According to optB88-vdW, In₅AlP₆ [P3m1, #156] has a calculated energy gap of 0.92 eV.

According to HISS, Ga₄AsBi₃ [P-43m, #215] has a νH of 0.239, a speed of sound (longitudinal, polycrystalline) of 3.718 km s⁻¹, a vt (polycrystal) of 2.176 km s⁻¹ and an elastic-constant Debye temperature TD of 234.2 K.

According to SevenNet-0 (machine-learned potential), antifluorite Li₂Te ((001) plane strained biaxially by -1.5%) (remark: without LO-TO splitting) has a maximum zone-center phonon frequency (no LO-TO splitting) of 248 cm-1.

According to DFT-r2SCAN, Nb₂TiMo [F-43m, #216] has a ρ_calc of 8.086 g/cm3, an avg. NN distance rNN of 2.801 Å, a lattice parameter a of 6.469 Å and an average nearest-neighbor distance at the 8-coordinate Ti site of 2.801 Å.

At the DFT-HSE06 level, Cd4HgS4Te [Imm2] (+2% biaxial strain in the (001) plane) shows a lattice parameter a of 4.361 Å, a lattice constant b of 4.361 Å, a lattice parameter c of 29.05 Å, a ρ_calc of 5.447 g/cm3, an avg. NN distance rNN of 2.599 Å and a shortest S–X distance (X in the first shell) of 2.571 Å.

At the HSE03 level, CaSc₂ZrO₆ [R3, #146] (external pressure of 7.5 GPa) shows a calculated Eg^dir of 6.015 eV.

At the DFT-r2SCAN level, paramontroseite VO₂ ((010) plane strained biaxially by +1.2%) shows an electronic density of states near the Fermi level (within about 0.4 eV) of 0.419 states/eV per atom, a spin polarization around the Fermi energy of 99.95 %, a maximum site-projected spin moment of 0.930 Bohr magnetons, an elastic strain energy of 1.731 meV/atom and an average of the two in-plane principal stresses (tension taken as positive) of 2.184 GPa.

According to DFT-PBEsol, Ca₄Sn₂Te₃Se₃ [C2/m, #12] (remark: doubtful: it relaxed to a cell whose proportions differ from the given one's by over 8%) has an effective mass of electrons of 0.26 m_0.